First-principles data

rock-salt ILi was studied in PET-OMAD-S (machine-learned potential), where its Poisson's ratio (Hill) equals 0.220, its polycrystalline longitudinal sound velocity equals 3.102 km/s, its aggregate shear-wave velocity VS equals 1.859 km/s and its ΘD (elastic) equals 207.7 K. Experimentally, it has a Poisson's ratio of 0.261 (rock salt, single crystal, 295 K, Hill average of single-crystal constants, ultrasonic pulse), a longitudinal speed of sound of 2.844 km/s (NaCl structure, polycrystal, derived from elastic constants and density, VRH average), a transverse speed of sound of 1.609 km/s (NaCl structure, polycrystal, derived from elastic constants and density, VRH average) and a Debye temperature of 177 K (NaCl structure, 298 K, from elastic constants, from room-temperature elastic constants).